First-principles data

PdNiIn2 [#225] was studied in BEEF-vdW, where its lowest optical phonon at the zone centre (negative if imaginary) equals 91.43 cm⁻¹.
Measurements on AlN (P63mc) find a band gap of 5.9 eV. aluminum nitride [#136] was studied in HSE03, where its calculated band gap equals 4.99 eV.
Within MACE-MPA-0 (machine-learned potential), Mg3Cu2In [#123] is found to have a shear modulus (Hill average) of 23.19 GPa, a Young's modulus (Hill average) of 60.11 GPa, an elastic constant C11 of 77.01 GPa, an elastic constant C12 of 38.73 GPa, an elastic constant C13 of 38.88 GPa and an elastic constant C33 of 58.85 GPa.
Within MACE-MPA-0 (machine-learned potential), ZrPdAuZn [#216] is found to have an energy of formation of -0.54 eV per atom.
Cd2AsI [#122] (P = 2 GPa) was studied in SevenNet-0 (machine-learned potential), where its volume equals 33.5 Å³ per atom.
Y3Au2Ga [P4/mmm] was studied in DFT-LDA, where its energy of formation equals -0.81 eV per atom.
Experiment gives C (diamond, Fd-3m) at ambient pressure a highest zone-centre phonon of 1332 cm⁻¹ (single crystal, Raman). Within r2SCAN+rVV10, 3R graphite (carbon) (P = 1 GPa) (remark: without LO-TO splitting) is found to have a top optical phonon of 1597 cm⁻¹.
CaZr2Pt2 [#139] was studied in MS-B86bl, where its volume equals 23.1 Å³ per atom.
Sr3W2O9 [#166] was studied in DFT (PBEsol), where its bulk modulus equals 122 GPa.
zinc tin phosphide [#115] ((001) in-plane biaxial strain of +1%) was studied in MACE-MPA-0 (machine-learned potential), where its energy relative to the unstrained cell equals 1.459 meV/atom and its mean in-plane stress, positive in tension equals 0.993 GPa.
K3SeO4H [#215] was studied in SG4, where its volume equals 19.7 Å³ per atom.
Within HSEsol, TiTa3N4 [#187] (fixed TiMo3N4 cell) is found to have a density of states within about 0.2 eV of the Fermi level of 0.293 states/eV per atom.
Within DFT (PBEsol), ordered Cs0.5K0.5HI2 [#97] is found to have a lowest optical phonon at the zone centre (negative if imaginary) of 19.74 cm⁻¹.
Within HSEsol, CaReF6 [#148] ((11-20) in-plane biaxial strain of +1%) is found to have a volume of 18.2 Å³ per atom.
Zr2WIn [#123] was studied in HSE06 hybrid DFT, where its elastic constant C13 equals 98.46 GPa, its elastic constant C33 equals 160.4 GPa, its elastic constant C44 equals 46.82 GPa, its Poisson's ratio (Hill average) equals 0.323, its longitudinal speed of sound in a polycrystal equals 4.546 km/s and its transverse speed of sound in a polycrystal equals 2.326 km/s.
Within HSE06 hybrid DFT, ZrSc3Au4 [I4mm] is found to have a density of states within about 0.4 eV of the Fermi level of 0.773 states/eV per atom and a highest zone-centre vibration of the computed cell of 225.8 cm⁻¹.